{"formula": "Zr₂RhCu", "sg": "Amm2, no. 38", "xc": "DFT-r2SCAN", "CIELAB lightness": 77, "CIELAB a* (+ red, − green)": 1, "CIELAB b* (+ yellow, − blue)": 2, "C* (CIELAB color)": 2}
{"formula": "Y3GaOS", "sg": "P21/m", "xc": "DFT-r2SCAN", "CIELAB lightness": 70, "CIELAB a* (+ red, − green)": 0.00, "CIELAB b* (+ yellow, − blue)": 16, "C* (CIELAB color)": 16}
{"formula": "ordered Hf₀.₅Ti₀.₅In", "sg": "P4/mmm, no. 123", "xc": "DFT-r2SCAN", "CIELAB lightness": 74, "CIELAB a* (+ red, − green)": 1, "CIELAB b* (+ yellow, − blue)": 1, "C* (CIELAB color)": 1}
{"formula": "Ca₂Au₃Ge₂", "sg": "C2/m, no. 12", "xc": "DFT-r2SCAN", "CIELAB lightness": 80, "CIELAB a* (+ red, − green)": -1, "CIELAB b* (+ yellow, − blue)": 4, "C* (CIELAB color)": 4}
{"formula": "Hf₇Co₂Sn₂", "sg": "Imm2, no. 44", "xc": "DFT-r2SCAN", "CIELAB lightness": 76, "CIELAB a* (+ red, − green)": 1, "CIELAB b* (+ yellow, − blue)": 3, "C* (CIELAB color)": 3}
{"formula": "Mg₈RhIn₂", "sg": "Immm, no. 71", "xc": "DFT-r2SCAN", "CIELAB lightness": 87, "CIELAB a* (+ red, − green)": 1, "CIELAB b* (+ yellow, − blue)": -1, "C* (CIELAB color)": 1}
{"formula": "Zr₂NiSi₃", "sg": "Fmmm, no. 69", "xc": "DFT-r2SCAN", "CIELAB lightness": 76, "CIELAB a* (+ red, − green)": 1, "CIELAB b* (+ yellow, − blue)": 1, "C* (CIELAB color)": 1}
{"formula": "TiV₃Al₂C₂", "sg": "P3m1, no. 156", "xc": "DFT-r2SCAN", "CIELAB lightness": 73, "CIELAB a* (+ red, − green)": -1, "CIELAB b* (+ yellow, − blue)": -1, "C* (CIELAB color)": 1}
{"formula": "LaPt", "sg": "Cmcm, no. 63", "xc": "DFT-r2SCAN", "CIELAB lightness": 71, "CIELAB a* (+ red, − green)": 1, "CIELAB b* (+ yellow, − blue)": -5, "C* (CIELAB color)": 5}
{"formula": "CaRhZn", "sg": "Imma, no. 74", "xc": "DFT-r2SCAN", "CIELAB lightness": 80, "CIELAB a* (+ red, − green)": 0.00, "CIELAB b* (+ yellow, − blue)": 7, "C* (CIELAB color)": 7}
{"formula": "La₂AuZn", "sg": "Fm-3m, no. 225", "xc": "DFT-r2SCAN", "CIELAB lightness": 83, "CIELAB a* (+ red, − green)": -9, "CIELAB b* (+ yellow, − blue)": 5, "C* (CIELAB color)": 10}
{"formula": "ordered Ba₀.₅Sr₀.₅Cu", "sg": "P-6m2, no. 187", "xc": "r²SCAN+rVV10", "CIELAB lightness": 81, "CIELAB a* (+ red, − green)": 4, "CIELAB b* (+ yellow, − blue)": 15, "C* (CIELAB color)": 16}
{"formula": "Sr₂NiBiN", "sg": "P4/mmm, no. 123", "xc": "DFT-r2SCAN", "CIELAB lightness": 74, "CIELAB a* (+ red, − green)": -3, "CIELAB b* (+ yellow, − blue)": 10, "C* (CIELAB color)": 11}
{"formula": "Cs₂OsP₂", "sg": "Ibam, no. 72", "xc": "r²SCAN+rVV10", "CIELAB lightness": 56, "CIELAB a* (+ red, − green)": -2, "CIELAB b* (+ yellow, − blue)": -6, "C* (CIELAB color)": 6}
{"formula": "YSc₄Al₂", "sg": "R-3m, no. 166", "xc": "DFT-r2SCAN", "CIELAB lightness": 79, "CIELAB a* (+ red, − green)": -2, "CIELAB b* (+ yellow, − blue)": 2, "C* (CIELAB color)": 3}
{"formula": "La₆PtAg₅", "sg": "Cmmm, no. 65", "xc": "DFT-r2SCAN", "CIELAB lightness": 77, "CIELAB a* (+ red, − green)": -8, "CIELAB b* (+ yellow, − blue)": 5, "C* (CIELAB color)": 9}